DFT results

- Ti5Sc [P-62m]: PET-MAD-S 1.6 (machine-learned potential) second-order elastic constant C44 25.84 GPa, Poisson's ratio from the Hill-averaged bulk and shear moduli 0.379, isotropic aggregate VP 5.396 km/s, polycrystalline shear wave velocity 2.380 km/s, θD from the mean sound velocity 302.1 K
- Al2In4PSb5 [P3m1]: PET-OMat-S (machine-learned potential) second-order elastic constant C44 17.61 GPa, Poisson's ratio from the Hill-averaged bulk and shear moduli 0.296, empirical-model Hv 2.984 GPa, isotropic aggregate VP 3.738 km/s, polycrystalline shear wave velocity 2.010 km/s, θD from the mean sound velocity 209.1 K
- CsFr2H3 [I4/mmm]: PET-MAD-S 1.6 (machine-learned potential) second-order elastic constant C44 6.74 GPa, Poisson's ratio from the Hill-averaged bulk and shear moduli 0.254, isotropic aggregate VP 2.117 km/s, polycrystalline shear wave velocity 1.216 km/s, θD from the mean sound velocity 125.7 K
- AuYTe2 [R-3m]: PET-OMat-S (machine-learned potential) second-order elastic constant C44 2.24 GPa, Poisson's ratio from the Hill-averaged bulk and shear moduli 0.411
- TaRb2SCl5 [I4mm]: PET-OMAD-S (machine-learned potential) second-order elastic constant C44 6.96 GPa, Poisson's ratio from the Hill-averaged bulk and shear moduli 0.292, isotropic aggregate VP 2.372 km/s, polycrystalline shear wave velocity 1.286 km/s, θD from the mean sound velocity 141.1 K
- Al3Cu4Ru [P3m1]: MACE-MPA-0 (machine-learned potential) second-order elastic constant C44 41.51 GPa, Poisson's ratio from the Hill-averaged bulk and shear moduli 0.336, isotropic aggregate VP 5.220 km/s, polycrystalline shear wave velocity 2.593 km/s, θD from the mean sound velocity 363.6 K
- SnAgY2 [Fm-3m]: vdW-DF-cx second-order elastic constant C44 42.59 GPa, Poisson's ratio from the Hill-averaged bulk and shear moduli 0.334, isotropic aggregate VP 4.029 km/s, polycrystalline shear wave velocity 2.014 km/s, θD from the mean sound velocity 232.0 K
- Ga2ZnLu [P4/mmm]: SevenNet-0 (machine-learned potential) second-order elastic constant C44 32.89 GPa, Poisson's ratio from the Hill-averaged bulk and shear moduli 0.326, isotropic aggregate VP 3.487 km/s, polycrystalline shear wave velocity 1.770 km/s, θD from the mean sound velocity 223.3 K
- RuBaAs [P4/nmm]: MACE-MPA-0 (machine-learned potential) second-order elastic constant C44 0.72 GPa, Poisson's ratio from the Hill-averaged bulk and shear moduli 0.309
- CuPdLaCa [F-43m]: r²SCAN second-order elastic constant C44 22.62 GPa, Poisson's ratio from the Hill-averaged bulk and shear moduli 0.325, isotropic aggregate VP 3.826 km/s, polycrystalline shear wave velocity 1.947 km/s, θD from the mean sound velocity 227.8 K
- TaLuAs2 [P63/mmc]: SevenNet-0 (machine-learned potential) second-order elastic constant C44 55.32 GPa, Poisson's ratio from the Hill-averaged bulk and shear moduli 0.377, isotropic aggregate VP 3.858 km/s, polycrystalline shear wave velocity 1.716 km/s, θD from the mean sound velocity 211.9 K
- CoFeEuP2 [I-4m2]: MACE-MPA-0 (machine-learned potential) second-order elastic constant C44 86.07 GPa, Poisson's ratio from the Hill-averaged bulk and shear moduli 0.194, isotropic aggregate VP 5.056 km/s, polycrystalline shear wave velocity 3.116 km/s, θD from the mean sound velocity 417.1 K
- Mg2BaS3 [P-3m1]: PET-OMat-S (machine-learned potential) second-order elastic constant C44 37.01 GPa, Poisson's ratio from the Hill-averaged bulk and shear moduli 0.262, isotropic aggregate VP 5.393 km/s, polycrystalline shear wave velocity 3.061 km/s, θD from the mean sound velocity 359.0 K
- AlAgPtPd [I4/mmm]: SevenNet-0 (machine-learned potential) second-order elastic constant C44 53.56 GPa, Poisson's ratio from the Hill-averaged bulk and shear moduli 0.408, isotropic aggregate VP 4.175 km/s, polycrystalline shear wave velocity 1.648 km/s, θD from the mean sound velocity 222.8 K
- Al2Pt2Rh [P-3m1]: SevenNet-l3i5 (machine-learned potential) second-order elastic constant C44 33.89 GPa, Poisson's ratio from the Hill-averaged bulk and shear moduli 0.390, isotropic aggregate VP 4.621 km/s, polycrystalline shear wave velocity 1.959 km/s, θD from the mean sound velocity 263.8 K
- ZnMg6O7 [I4/mmm]: PET-OMAD-S (machine-learned potential) second-order elastic constant C44 140.0 GPa, Poisson's ratio from the Hill-averaged bulk and shear moduli 0.214, isotropic aggregate VP 8.957 km/s, polycrystalline shear wave velocity 5.400 km/s, θD from the mean sound velocity 841.3 K
- B2Al4Sb5As [P3m1]: GGA-PBEsol second-order elastic constant C44 30.82 GPa, Poisson's ratio from the Hill-averaged bulk and shear moduli 0.269, empirical-model Hv 5.327 GPa, isotropic aggregate VP 4.905 km/s, polycrystalline shear wave velocity 2.760 km/s, θD from the mean sound velocity 315.6 K
- wurtzite GaP: r²SCAN second-order elastic constant C44 49.00 GPa, highest Γ-point phonon frequency of the simulation cell 375.2 cm^-1, Poisson's ratio from the Hill-averaged bulk and shear moduli 0.228, isotropic aggregate VP 6.337 km/s, polycrystalline shear wave velocity 3.762 km/s, θD from the mean sound velocity 455.1 K [expt.: GaP (F-43m): Poisson's ratio = 0.31 (single crystal), longitudinal speed of sound = 6.3 km/s, transverse speed of sound = 3.75 km/s; GaP (sphalerite, F-43m): Debye temperature = 446 K]
- SnPbSi [P-3m1]: MACE-MPA-0 (machine-learned potential) second-order elastic constant C44 10.84 GPa, Poisson's ratio from the Hill-averaged bulk and shear moduli 0.400, isotropic aggregate VP 2.906 km/s, polycrystalline shear wave velocity 1.185 km/s, θD from the mean sound velocity 126.5 K
- ZnCa4Se5 [R-3m]: MACE-MPA-0 (machine-learned potential) second-order elastic constant C44 23.17 GPa, Poisson's ratio from the Hill-averaged bulk and shear moduli 0.371, isotropic aggregate VP 4.103 km/s, polycrystalline shear wave velocity 1.856 km/s, θD from the mean sound velocity 212.7 K
- AlNi2Sc [P63/mmc]: MACE-MPA-0 (machine-learned potential) second-order elastic constant C44 52.12 GPa, Poisson's ratio from the Hill-averaged bulk and shear moduli 0.299, isotropic aggregate VP 5.934 km/s, polycrystalline shear wave velocity 3.180 km/s, θD from the mean sound velocity 431.7 K
- KAg2SbCl6 [R-3]: PET-MAD-S 1.6 (machine-learned potential) second-order elastic constant C44 5.02 GPa, Poisson's ratio from the Hill-averaged bulk and shear moduli 0.330, isotropic aggregate VP 2.632 km/s, polycrystalline shear wave velocity 1.325 km/s, θD from the mean sound velocity 141.9 K
- Cu3P2 [P-4m2]: MACE-MPA-0 (machine-learned potential) second-order elastic constant C44 11.32 GPa, Poisson's ratio from the Hill-averaged bulk and shear moduli 0.426, isotropic aggregate VP 4.715 km/s, polycrystalline shear wave velocity 1.691 km/s, θD from the mean sound velocity 235.5 K
- WSiGe [P3212]: PET-OMat-S (machine-learned potential) second-order elastic constant C44 103.8 GPa, Poisson's ratio from the Hill-averaged bulk and shear moduli 0.263, isotropic aggregate VP 5.507 km/s, polycrystalline shear wave velocity 3.123 km/s, θD from the mean sound velocity 423.7 K
- Zn4Mg2SeS4Te [P3]: PET-MAD-S 1.6 (machine-learned potential) second-order elastic constant C44 21.02 GPa, highest Γ-point phonon frequency of the simulation cell 343.2 cm^-1, E_mix (ref. Mg2Zn4S5Te and Mg2Zn4Se5Te, both P3) -0.068 meV/atom, Poisson's ratio from the Hill-averaged bulk and shear moduli 0.321, isotropic aggregate VP 4.869 km/s, polycrystalline shear wave velocity 2.498 km/s
- ordered Mg0.2Cd0.4Hg0.4Se [I-4m2]: GGA-PBEsol second-order elastic constant C44 21.92 GPa, Poisson's ratio from the Hill-averaged bulk and shear moduli 0.367, isotropic aggregate VP 3.367 km/s, polycrystalline shear wave velocity 1.541 km/s, θD from the mean sound velocity 170.3 K
- Bi [I4/mmm]: GGA-PBEsol second-order elastic constant C44 -2.57 GPa
- RbLi2BiCl6 [R-3]: PET-OMat-S (machine-learned potential) second-order elastic constant C44 4.38 GPa, Poisson's ratio from the Hill-averaged bulk and shear moduli 0.301, isotropic aggregate VP 2.799 km/s, polycrystalline shear wave velocity 1.494 km/s, θD from the mean sound velocity 158.2 K
- BaCa3Pd [I4mm]: GGA-PBEsol second-order elastic constant C44 9.43 GPa, Poisson's ratio from the Hill-averaged bulk and shear moduli 0.260, isotropic aggregate VP 3.256 km/s, polycrystalline shear wave velocity 1.854 km/s, θD from the mean sound velocity 182.8 K
- ordered Sn0.5Ge0.125Si0.375 [R3m]: HISS second-order elastic constant C44 36.32 GPa, Poisson's ratio from the Hill-averaged bulk and shear moduli 0.237, empirical-model Hv 5.961 GPa, isotropic aggregate VP 4.863 km/s, polycrystalline shear wave velocity 2.854 km/s, θD from the mean sound velocity 313.8 K
- MoNbTa4C3 [P3m1]: GGA-PBEsol second-order elastic constant C44 120.7 GPa, Poisson's ratio from the Hill-averaged bulk and shear moduli 0.274, isotropic aggregate VP 5.915 km/s, polycrystalline shear wave velocity 3.301 km/s, θD from the mean sound velocity 460.4 K
- SnGaNa [P63/mmc]: SevenNet-l3i5 (machine-learned potential) (remark: doubtful: it relaxed to a cell whose proportions differ from the given one's by over 8%) second-order elastic constant C44 5.68 GPa, Poisson's ratio from the Hill-averaged bulk and shear moduli 0.329, isotropic aggregate VP 2.844 km/s, polycrystalline shear wave velocity 1.435 km/s, θD from the mean sound velocity 158.0 K